r2SCAN+rVV10 predicts that trigonal Zr₂TiS₆ (space group P-31c, #163) has an E_f of -1.75 eV per atom.
HSE gives tetragonal Na₂NiCl₅ (space group I4mm, #107) (remark: doubtful: it relaxed to a cell whose proportions differ from the given one's by over 8%) an E_f of -1.27 eV per atom.
HSE06+D3(BJ) gives trigonal ReWS₃Se (space group P3m1, #156) an E_f of -0.62 eV per atom.
SG4 gives monoclinic Tl₂SiS₃ (space group C2/m, #12) an E_f of -0.54 eV per atom.